Within HISS, Cd on Zr's site in monoclinic ZrO2 in P21/c (net spin 1 μB at charge +1 and 0 μB at charge 0) (remark: the same atoms are lower as another defect; the host itself traps this carrier about as well; this method missed its lab check) is found to have an E(+1/0) - E_VBM of 1.20 eV and an E_CBM - E(+1/0) of 4.94 eV.